Simulation summary

1. AcCoC2 (Amm2): r2SCAN meta-GGA ΔH$_f$ -0.16 eV/atom
2. Al$_2$CoMn (I4/mmm): GGA-PBEsol ΔH$_f$ -0.33 eV/atom
3. Cu (Fm$\bar{3}$m): r2SCAN meta-GGA ΔH$_f$ 0.00 eV/atom
4. GaMgLuS$_4$ (Imma): r2SCAN meta-GGA ΔH$_f$ -1.50 eV/atom
5. AlZn$_3$Pt$_4$ (I4/mmm): r2SCAN+rVV10 ΔH$_f$ -0.75 eV/atom
6. Cs$_3$Sb$_2$Br$_9$ (P$\bar{3}$m1): r2SCAN+rVV10 ΔH$_f$ -1.35 eV/atom
7. Cu2ZnSiSe4 (Pmn21): GGA-PBEsol ΔH$_f$ -0.38 eV/atom
8. IrNiSi (F$\bar{4}$3m): r2SCAN meta-GGA ΔH$_f$ -0.58 eV/atom
9. BaCsPS$_4$ (Pnma): r2SCAN meta-GGA ΔH$_f$ -1.43 eV/atom
10. LaCu5Si3 (Cmcm): GGA-PBEsol ΔH$_f$ -0.37 eV/atom
11. Zn$_3$Fe$_5$ (Cmmm): r2SCAN meta-GGA ΔH$_f$ 0.00 eV/atom
12. CdNa$_2$Te$_2$ (Ibam): r2SCAN meta-GGA ΔH$_f$ -0.89 eV/atom
13. Ti3Br (Cmcm), no spin: r2SCAN meta-GGA ΔH$_f$ -0.09 eV/atom
14. Cu16Hg7IrSi8Te24S8 (Cm): r2SCAN+rVV10 ΔH$_f$ -0.17 eV/atom
15. Lu17MnAl6O36 (P1): r2SCAN meta-GGA ΔH$_f$ -3.62 eV/atom
16. Ca2Ga3 (Immm): r2SCAN meta-GGA ΔH$_f$ -0.48 eV/atom